First-principles data

(110) BrCaPSr surface [No. 123], 9.2 Å thin film by revPBE+D3 => ionization potential 3.17 eV